First-principles data

We ran rev-vdW-DF2 on AlGa4PSb4 (100) in Imm2 (4.2 Å film) and found that its IP is 4.78 eV. When a (110) thin film of BiTl5Te4 (about 9 Å thick (on the ordered crystal's own axes), with Ag for the outermost Tl) is calculated with HSE12s, the IP is 5.03 eV. We ran HSE on the (110) face of LiCN (lithium cyanide) in Pnma (10.1 Å film) and found that its IP is 8.46 eV. When RhTiP (10-10) in P-62m (5.4 Å film) is calculated with vdW-DF-cx (remark: doubtful: the cell's symmetry or starting geometry may have kept it from a lower structure), the IP is 3.64 eV. When ullmannite-type BiIrTe (001) (6.5 Å film) is calculated with GGA-PBEsol, the IP is 4.61 eV. When Sr5S4Se (100) in C2/m (6.1 Å film) is calculated with GGA-PBEsol, the IP is 3.53 eV. We ran HSE on the (001) face of Bi2O2Se (bismuth oxyselenide) in C2/c (8.6 Å film) and found that its IP is 6.30 eV. As measured, Bi2O2Se (I4/mmm) has an ionisation energy of 5.1 eV (n-type, valence band level). When HgCaSrP2 (110) in Cmc2_1 (12.3 Å film) is calculated with HSE, the IP is 3.38 eV. When the (110) surface of PbO2 in I4/m (15.9 Å film) is calculated with GGA-PBEsol, the IP is 7.72 eV. We ran HSE12 on a two-dimensional (2D) nanosheet of ZrSe2Cl2 in C2/m (2 layers) and found that its IP is 6.58 eV. We ran r²SCAN on HgCd2Te3 (100) in Pmn2_1 (9.2 Å film) and found that its IP is 5.41 eV. We ran HISS on a (001) film of RbNaCdO2 (about 7 Å thick (on the ordered crystal's own axes), with K for the outermost Rb) and found that its IP is 5.09 eV. We ran WC on a sheet of In2Sb4Se4Te5 (remark: doubtful) and found that its IP is 5.13 eV. When PtRbCsC2 (11-20) in P3m1 (11.0 Å film) is calculated with HLE17, the IP is 2.69 eV. When Zn3CdTe4 (11-20) in R3m (4.4 Å film) is calculated with r²SCAN, the IP is 5.64 eV. We ran HSE on neutral V_Mo in a sheet of MoWS4 (24-atom cell) and found that its IP is 6.21 eV.